Simulation summary

At the DFT (r2SCAN) level, the Mg_Hf-S_O complex in m-HfO2 (O site (3 × Hf, 2.04–2.14 Å), q = +2) shows a Bader charge on a single O atom at 4.7 Å from the defect centre of -1.33 e, a Bader charge on a single O atom at 5.1 Å from the defect centre of -1.34 e and a Bader charge on a single O atom at 5.5 Å from the defect centre of -1.32 e.
At the optB88-vdW//rev-vdW-DF2 level, HCOOH* dissociating to COOH* + H* on Ru(0001) at 1.9 chd/nm² (1.59 nm² cell, chd: 1,3-cyclohexadiene) (remark: the same calculation in rev-vdW-DF2 missed its lab check on clean surfaces' barriers) shows an energy barrier for the surface reaction from the adsorbed initial state of 0.37 eV and an E_a,rev (from separately adsorbed products) of 0.93 eV.
At the r2SCAN on HSE06 geometries level, a Pt_Ga center in zincblende GaP (charge +1, spin 1, about Cs symmetry, nucleus: Ga with 4 P at 2.35 to 2.38 Å, 3.9 Å from the atom with the most spin) (remark: the ground state is unsure; the isotropic part lacks core polarization; in a test radical the isotropic part was over 25% off the all-electron value) shows an A_iso(⁶⁹Ga) of 35.3 MHz and a Ga-69 dipolar hyperfine constant A_dip (A∥ = A_iso + 2A_dip) of 3.97 MHz.
At the r2SCAN-D4//ωB97X-D3(BJ) level, the product complex (PC) for the ligand exchange TiI4(g) + In(CH3)3(g) → Ti(CH3)I3(g) + In(CH3)2I(g) (S = 0) (remark: not checked against measurements) shows a ΔH(298 K) relative to separated reactants of -53.1 kJ/mol.
According to rev-vdW-DF2 on r2SCAN+rVV10 geometries, one Kr atom in organosilicate glass (SiCOH) with one methyl group to each Si (modelled as Si22C22O33H66) (at one cell's bottleneck, centred 1.63 Å from the nearest atom of the undisturbed glass, closest contact Kr to H 2.71 Å) (remark: not checked against measurements; the glass is a bond-switching model) has an activation energy of permeability (peak of the lowest-barrier path across the glass, gas-phase reference) of 0.26 eV and a migration barrier from the lowest-energy site to the highest saddle point on the most favorable path through the glass of 0.44 eV.
At the DFT (r2SCAN) level, Zn2SnO4 (P4122) containing 7.7×10²⁰ cm⁻³ substitutional Mo on Zn sites (3.12% site fraction) (neutral dopants periodically arranged on sites with 6-fold oxygen coordination, undoped lattice constants from r2SCAN, SOC omitted) (remark: not checked against measurements) shows a relative band velocity at E_F (doped/undoped, with the dopant-array band-folding correction) of 0.98, a spectral weight retained by the unfolded band at E_F of 99 %, a relative Mo weight in the band's Fermi-surface states of 0.7 % and a contribution of the replaced host atom to the band at the Fermi surface before doping of 0.6 %.
At the B3LYP-D4/C-PCM level, the third transition state in the aqueous cleavage of the Si-O bond of Si(C(CH3)3)(OH)2-OSiH3 (a cluster model of a low-k film or a silane's monolayer) by H3PO4 (3 further explicit waters, etchant at 1 mol/L, associative path; at this point: H transfer) shows a r(Si–O_leaving) of 1.947 Å and a magnitude of the imaginary frequency ν‡ of 777 cm⁻¹.
According to HSE06 ΔSCF on r2SCAN geometries, an O atom (neighbours Ga at 1.91 Å (which has 4 O), Zn at 1.96 Å (4 O), Zn at 1.99 Å (4 O), Ga at 2.06 Å (4 O); 2.86 Å from the defect) at interstitial H (charge -1; as H on metal; nearest metals Ga at 1.6 Å, Zn at 2.1 Å, Ga at 2.3 Å, Ga at 2.9 Å and Ga at 3.1 Å) in amorphous Ga-Zn oxide (Ga:Zn = 2:1) (remark: not checked against measurements; a learned potential made the glass; usually not the lowest form at this charge; includes a lasting rearrangement of the glass; without the cell's charged background, about 0.2 eV higher per unit of positive charge) has an O 1s core-level shift (CLS) from the mean O binding energy in the pristine film of -0.11 eV.
According to DD-r2SCAN, a C_O center in B1 MgO (overall spin moment 1 μB when the defect charge is +3, 2 μB when it is +2, metastable arrangement when it is +3) (remark: it has rearranged away from the named sites; one charge is never the lowest (negative U); such values missed their lab check) has a reorganization energy in charge state +3, from the optimized geometry of charge state +2 of 1.96 eV and a reorganization energy in charge state +2, from the optimized geometry of charge state +3 of 2.66 eV.
According to ωB97M(2) with measured sublimation enthalpies, the reaction Pt(CH3)2(cod)(g) + 29 H2O2(g) → Pt(s) + 10 CO2(g) + 38 H2O(g) (cod: 1,5-cyclooctadiene) (remark: the same calculation in ωB97M-V missed its lab check) has a heat of reaction at 298 K (ΔH) of -96.54 eV.
According to harmonic transition-state theory on rev-vdW-DF2, the elementary step SiIN(CH3)2* → N(CH3)2* + SiI* over Mo/Si-terminated MoSi2(110) (tetragonal phase) (remark: this method missed its lab check on barriers) has a log10(k_rev/s⁻¹) at 300 °C, per site at unit coverages of 5.9.
According to r2SCAN+rVV10, the reaction N-Zr(C5H5)(NMe2)2* + NH3 + NH3 → N-Zr(C5H5)(NH2)(NMe2)* + HNMe2 + NH3 (co-reactant's ligand exchange; following N-H* + ZrCp(NMe2)3 → N-Zr(C5H5)(NMe2)2* + HNMe2; the grafted Zr is bonded to one NH of the surface) on β-Si3N4(0001) functionalized with 6.0 NH2 and 6.0 NH per square nanometer (periodic cell with a 1.50 nm² cross section) (remark: not checked against measurements) has an E_ads of both molecules co-adsorbed before reaction, negative when bound of -0.71 eV, a ΔE from infinitely separated reactants to infinitely separated products of 0.24 eV, a reaction energy ΔE at the best site sampled, with reactants and products at infinite separation of -0.04 eV, a reaction energy ΔE_r before product desorption, referenced to the separated reactants of -0.42 eV and a desorption energy for both volatile products of 0.66 eV.